Simulation summary

[CCSD(T)//PBE0-D3(BJ)] gas-phase reaction Si(allyl)(NMe2)3 → Si(NMe2)3 + allyl (remark: not checked against measurements; the program warned about an electronic state): bond dissociation enthalpy at 298 K = 322.9 kJ/mol
[ωB97M-V//PBE0-D3(BJ)] gas-phase reaction Ir(MeCp)(C4H6) → Ir(MeCp) + butadiene, C4H6: butadiene (remark: not checked against measurements): bond dissociation enthalpy at 298 K = 454.0 kJ/mol, Gibbs energy of reaction at 298 K and 1 bar = 388 kJ/mol, Gibbs energy of reaction at 500 K and 1 bar = 343 kJ/mol, Gibbs energy of reaction at 700 K and 1 bar = 298 kJ/mol
[r2SCAN-D4//PBE0-D3(BJ)] the gas-phase reaction SiMe3(CH2tBu) → SiMe3 + CH2tBu: bond dissociation enthalpy at 298 K = 333.8 kJ/mol
[PBE0-D3(BJ)] gas-phase reaction SiF4 → SiF3 + F: bond dissociation enthalpy at 298 K = 654.2 kJ/mol, reaction entropy at 298 K and 1 bar = 158 J/(mol K)
[PBE0-D3(BJ)] the gas-phase reaction ZrCl3(Me-amd) → ZrCl3 + Me-amd, Me-amd: N,N'-dimethylacetamidinato (remark: not checked against measurements): bond dissociation enthalpy at 298 K = 446.6 kJ/mol, reaction entropy at 298 K and 1 bar = 170 J/(mol K)
[r2SCAN-D4//PBE0-D3(BJ)] gas-phase reaction XeF2 → XeF + F (remark: not checked against measurements): bond dissociation enthalpy at 298 K = 242.7 kJ/mol
[PBE0-D3(BJ)] gas-phase reaction PCl2(NEtMe) → PCl2 + NEtMe (remark: not checked against measurements): bond dissociation enthalpy at 298 K = 288.3 kJ/mol, reaction entropy at 298 K and 1 bar = 191 J/(mol K)
[PBE0-D3(BJ)] gas-phase reaction PtCl4 → PtCl3 + Cl (remark: not checked against measurements; the functionals disagree widely): bond dissociation enthalpy at 298 K = 192.0 kJ/mol, reaction entropy at 298 K and 1 bar = 147 J/(mol K)
[r2SCAN-D4//PBE0-D3(BJ)] gas-phase reaction ZnHI → ZnH + I: bond dissociation enthalpy at 298 K = 328.1 kJ/mol
[r2SCAN-D4//PBE0-D3(BJ)] gas-phase reaction InMe2Et → InMeEt + Me (remark: not checked against measurements): bond dissociation enthalpy at 298 K = 236.4 kJ/mol
[PBE0-D3(BJ)] gas-phase reaction CoCp(CO)(NH3) → CoCp(CO) + NH3 (remark: this method missed its lab check; a ground state's spin is unsure): bond dissociation enthalpy at 298 K = 49.6 kJ/mol, reaction entropy at 298 K and 1 bar = 117 J/(mol K)
[CCSD(T)//PBE0-D3(BJ)] gas-phase reaction Ir(EtCp)(CO)2 → Ir(EtCp)(CO) + CO (remark: not checked against measurements; a ground state's spin is unsure): bond dissociation enthalpy at 298 K = 282.3 kJ/mol
[ωB97M-V//PBE0-D3(BJ)] gas-phase reaction GeCl4(NCMe) → GeCl4 + MeCN, NCMe: acetonitrile (remark: not checked against measurements; a ligand is only loosely held): bond dissociation enthalpy at 298 K = 8.1 kJ/mol, Gibbs energy of reaction at 298 K and 1 bar = -22 kJ/mol, Gibbs energy of reaction at 500 K and 1 bar = -48 kJ/mol, Gibbs energy of reaction at 700 K and 1 bar = -74 kJ/mol
[r2SCAN-D4//PBE0-D3(BJ)] gas-phase reaction WF4Cl2 → WF3Cl2 + F: bond dissociation enthalpy at 298 K = 459.7 kJ/mol
[r2SCAN-D4//PBE0-D3(BJ)] gas-phase reaction V(O)Me3 → V(O)Me2 + Me: bond dissociation enthalpy at 298 K = 245.3 kJ/mol
[CCSD(T)//PBE0-D3(BJ)] gas-phase reaction Ga(NH2)2(NMe2) → Ga(NH2)2 + NMe2 (remark: not checked against measurements): bond dissociation enthalpy at 298 K = 326.9 kJ/mol
[CCSD(T)//PBE0-D3(BJ)] gas-phase reaction YCl3(thf) → YCl3 + THF, thf: tetrahydrofuran (remark: not checked against measurements): bond dissociation enthalpy at 298 K = 156.7 kJ/mol
[r2SCAN-D4//PBE0-D3(BJ)] the gas-phase reaction SiH2Me2 → SiH2Me + Me: bond dissociation enthalpy at 298 K = 347.4 kJ/mol
[ωB97M(2)//PBE0-D3(BJ)] gas-phase reaction CrBr2 → CrBr + Br: bond dissociation enthalpy at 298 K = 319.8 kJ/mol
[ωB97M(2)//PBE0-D3(BJ)] the gas-phase reaction SiMe3(NMe2) → SiMe3 + NMe2 (remark: not checked against measurements): bond dissociation enthalpy at 298 K = 404.1 kJ/mol
[ωB97M(2)//PBE0-D3(BJ)] gas-phase reaction Ge(dmap)2 → Ge(dmap) + dmap, dmap: 1-dimethylamino-2-propoxo (remark: not checked against measurements): bond dissociation enthalpy at 298 K = 411.3 kJ/mol
[CCSD(T)//PBE0-D3(BJ)] the gas-phase reaction SeCl(NH2) → SeCl + NH2 (remark: not checked against measurements): bond dissociation enthalpy at 298 K = 253.8 kJ/mol
[CCSD(T)//PBE0-D3(BJ)] gas-phase reaction ReMe(CO)5 → ReMe(CO)4 + CO (remark: not checked against measurements): bond dissociation enthalpy at 298 K = 151.9 kJ/mol
[r2SCAN-D4//PBE0-D3(BJ)] gas-phase reaction LuMe3 → LuMe2 + Me (remark: not checked against measurements): bond dissociation enthalpy at 298 K = 257.7 kJ/mol